First-principles data

According to r2SCAN+U, tetragonal AlV2O4 in I4_1/amd has a calculated density of 4.53 g/cm^3 and a D(EF) of 0.116 per eV per atom.
According to DD-RSH-CAM with spin-orbit coupling, triclinic Sr2Sn2V4WMoO22 in P1 has a computed band gap of 5.53 eV.
According to r²SCAN, orthorhombic Pd12P2H5 in Pmm2 has a formation enthalpy of -0.25 eV atom⁻¹.
At the Boltzmann equation in r2SCAN, with Al's mass set to 69.7 level, orthorhombic MgAlSiP3 in C222 (temperature: 300, mass of: Al, mass: 69.7) shows an average lattice thermal conductivity at room temperature (BTE, r2SCAN) with the atomic mass of one element changed of 24.93 W/m-K, a phonon thermal conductivity κph in the highest-κ direction at room temperature, from the Boltzmann equation with r2SCAN and a modified mass for one element of 28.59 W/m-K, a lattice thermal conductivity along the least conductive direction at room temperature (BTE, r2SCAN, one element's atomic mass modified) of 20.50 W/m-K, a r2SCAN-BTE phonon thermal conductivity anisotropy factor (highest/lowest direction) at room temperature after changing the atomic mass of one element of 1.39, a mean phonon thermal conductivity of the isotopically pure crystal at room temperature from the Boltzmann transport equation in r2SCAN, with the mass of one element altered of 25.23 W/m-K and an average phonon linewidth-to-frequency ratio at room temperature from the r2SCAN Boltzmann transport equation with the mass of one element modified of 0.50 %.
According to the Bethe-Salpeter equation for an X-ray absorption spectrum (on r2SCAN's bands), monoclinic RbZn2N2O2F7 in C2/m has a BSE absorption cross-section at the first N K-edge peak of 17.01 Mb.
At the isotropic Eliashberg theory in r2SCAN level, ScZr2 in P63/mmc (spin-orbit: if heavy) shows a superconducting transition temperature from isotropic Eliashberg theory of 9.2 K.
At the r²SCAN level, ZnAlON in P3m1 shows a bulk elastic modulus of 181 GPa.
According to r2SCAN with independent particles and HSE06's gap, beta-MgMoO4 in C2/m has an Abbe coefficient of 30.4, a spread of the absorption onset energy E_onset between polarisations of 0.18 eV, an IPA optical dielectric constant of 3.75, a photovoltaic efficiency limit for an absorber thickness of 500 nm of 0.0 % and a linear absorption coefficient at a wavelength of 589 nm of 0.00 per μm.
At the r²SCAN level, a rhombohedral SrHf(BO3)2(01-12) slab in R-3 shows a surface energy γ of 0.78 J/m².
At the r²SCAN level, orthorhombic CaTi2O5 in Cmcm shows a cell volume per atom of 11.7 Å³ per atom.
According to r2SCAN+rVV10, Ru2VIn in Fm-3m has a cell volume per atom of 14.7 Å³ per atom.
According to r2SCAN+rVV10, tetragonal Ta4N5 in I4/m has a calculated density of 13.20 g/cm^3, a decomposition energy (negative if stable) of 41 meV/atom, a cohesive energy of 7.71 eV atom⁻¹ and a D(EF) of 0.16 per eV per atom.